Ga4NP3 in P3m1 by r2SCAN meta-GGA → E_form -0.36 eV atom⁻¹
SrRu2SiP in I4mm, #107, Cu substituting for Ru, 1 of 10 replaced by PET-OMat-S (machine-learned potential) → substitutional energy 1.25 eV
Hg3SSe2 in Cmc21, #36, (100) surface, t_film = 19.2 Å by DFT (PBEsol) → E_vac − E_CBM 5.13 eV
TaNbRu4Rh2 in P4/mmm, #123, W substituting for Nb, 1 of 4 replaced by optB88-vdW → electronic DOS in a window of about ±0.4 eV centered on the Fermi energy 0.934 states/eV per atom
MgCd2ZnO4 in C2/m, #12, (010) surface, t_film = 4.7 Å by r2SCAN meta-GGA → mean nearest-neighbour distance 2.058 Å, slab thickness between the outermost nuclei 3.240 Å, min. internuclear distance 1.899 Å
Sc2Pt2Ga3Al in Cm, #8, (010) surface, t_film = 4.2 Å by optB88-vdW (remark: doubtful: it includes the strain energy of another functional's geometry) → surface energy σ 1.54 J/m^2
Sr6NbO8 in I4/mmm, #139, N substituting for O (6-fold site), 1 of 16 replaced by r2SCAN meta-GGA → electronic DOS in a window of about ±0.4 eV centered on the Fermi energy 0.417 states/eV per atom
V2Sn3S10 in C2/m, #12, nanosheet, 2-layer-thick film by HSE06+D3(BJ) (remark: doubtful: the cells may be in different spin or electronic states, so their differences needn't come from the stated change) → calculated energy gap 0.46 eV
La2Pt3InGa4 in P-4m2, #115 by HSE06 hybrid DFT → electronic DOS in a window of about ±0.4 eV centered on the Fermi energy 0.452 states/eV per atom
MoSi2-type Cr2Al, Ni substituting for Cr, 1 of 18 replaced by PET-OMat-S (machine-learned potential) → substitutional energy -0.13 eV
Zn2Cr3GaSe8 in R-3m, #166, neutral Se vacancy (next to 3 Cr and 1 Zn), 28-atom supercell by r2SCAN meta-GGA (remark: not the ground state) → average outward relaxation of the first-neighbor shell around the defect 0.301 Å, maximum host-atom displacement 0.830 Å
CaYO2Cl in C2/m, #12, S substituting for Cl, 1 of 6 replaced by HSE06 hybrid DFT → cell length a 12.13 Å, lattice parameter b 3.970 Å, cell length c 8.011 Å, d_avg (doped site to nearest atom) 2.811 Å, change in cell volume per atom 0.627 %
SrIn8 in I4/mmm by PET-OMAD-S (machine-learned potential) (remark: doubtful: it relaxed to a cell whose proportions differ from the given one's by over 8%) → V/N 26.5 Å³ per atom
SrPtAl2 in R-3m, #166, (11-20) surface, t_film = 10.8 Å by r2SCAN meta-GGA (remark: doubtful) → electronic DOS in a window of about ±0.2 eV centered on the Fermi energy 0.625 states/eV per atom
Ni2SbTe3 in P-3m1, #164, Mn substituting for Ni (next to 6 Te), 1 of 12 replaced by r2SCAN meta-GGA → electronic DOS in a window of about ±0.4 eV centered on the Fermi energy 0.472 states/eV per atom, spin polarization near E_F 6.43 %, total spin magnetic moment of the cell 4.225 Bohr magnetons, maximum site-projected spin moment 4.067 Bohr magnetons
V5InBC in Imm2, #44 by DFT-LDA (remark: doubtful: it includes the strain energy of another functional's geometry) → E_form -0.24 eV atom⁻¹
TiPt7 in I4/mmm, #139 by MACE-MPA-0 (machine-learned potential) → V/N 15.4 Å³ per atom
WO2F2, sheet by HSE06 hybrid DFT → ionization potential 10.46 eV
HfNiP in Pnma, #62, (010) surface, t_film = 7.3 Å by HSE06 hybrid DFT → electronic DOS in a window of about ±0.2 eV centered on the Fermi energy 0.627 states/eV per atom
KGa3 in F222, Ge substituting for Ga (6-fold site), 1 in 18 by DFT-LDA → calculated HOMO-LUMO energy gap ΔE_HL 0.000 eV
Ac2O3 in P-3m1, #164, neutral interstitial O, 30-atom supercell, Ac-rich conditions by rMS-RPBEl (remark: doubtful: it includes the strain energy of another functional's geometry) → formation energy E_f 5.68 eV
Ba4Pd3 in I-43d, #220, neutral interstitial Ba, 28-atom supercell by BEEF-vdW → electronic DOS in a window of about ±0.4 eV centered on the Fermi energy 0.628 states/eV per atom
PbZnTe2 in P3m1, #156, nanosheet, 2-layer-thick film by TASK (remark: doubtful) → ionization potential 5.50 eV
La8Ru3Pt2 in P-1, #2, neutral La-on-Ru antisite (7-fold site), 26-atom supercell by r2SCAN meta-GGA → electronic DOS in a window of about ±0.4 eV centered on the Fermi energy 0.856 states/eV per atom